First-principles data

Ba4PdPtCl2 (P2/m) was studied in r2SCAN+rVV10, where its mean Bader basin volume (Ba) equals 29.7 Å³, its mean Bader basin volume (Pd) equals 39.4 Å³, its mean Bader basin volume (Pt) equals 40.6 Å³ and its mean Bader basin volume (Cl) equals 35.8 Å³.
Within r2SCAN, TaRuIrPt (Pmmm) is found to have a mean Bader basin volume (Ta) of 11.6 Å³, a mean Bader basin volume (Ru) of 14.4 Å³, a mean Bader basin volume (Ir) of 16.7 Å³ and a mean Bader basin volume (Pt) of 16.8 Å³.